crystal & space group & expt. & method & remark & result \\
\hline
RbKEu2As2 & P4mm & - & r²SCAN+rVV10 & - & basal-plane hole effective mass 24 m_e \\
Mg(ClO$_2$)$_2$·6H$_2$O & P4$_2$/nmc & Mg(ClO2)2(H2O)6 (phase not stated): density = 1.619 g/cm³ & r²SCAN+rVV10 & - & energy above hull (E$_{hull}$) 91 meV per atom; E$_{coh}$ per atom 3.43 eV per atom; calculated density 1.68 g cm⁻³ \\
TiTaInC & P$\bar{6}$m2 & - & r2SCAN & metallic, and in good metals electrons carry most of the heat & electronic part of the thermal conductivity at room temperature derived from the electrical resistivity via the W–F law 27 W/m·K; bulk modulus divided by modulus of rigidity 1.52; longitudinal sound velocity 5.66 km s⁻¹; v$_t$ 3.35 km s⁻¹; average sound velocity 3.71 km s⁻¹; Debye temperature 446 K; κ$_{ph}$,min 1.1 W/m·K \\
CuZnAl$_4$ & I4$_1$/amd & - & r2SCAN & - & average partial charge on copper by Bader partitioning -3.16 e; average partial charge on zinc by Bader partitioning -2.62 e; average partial charge on aluminum by Bader partitioning 1.44 e \\